{"compound": "amorphous InGaZnO4 (cooled at 3 K/ps)", "system": "Ga atom (neighbours O at 1.87, 1.89 and 1.91 Å; H at 1.56 Å; nearest metal In at 2.91 Å; 1.53 Å from the defect) at an O vacancy holding one H (charge +1; as H on metal; the missing O was bonded to 1 Ga and 2 Zn; nearest metals Ga at 1.5 Å, Zn at 2.0 Å, Zn at 2.6 Å, Ga at 2.9 Å and Ga at 2.9 Å)", "method": "r2SCAN", "remark": "such values missed their lab check; a learned potential made the glass; includes a lasting rearrangement of the glass; the sign means little, as η is near 1", "nuclear quadrupole coupling constant C_Q of ⁷¹Ga [MHz]": 21.3, "EFG asymmetry parameter η": 0.91}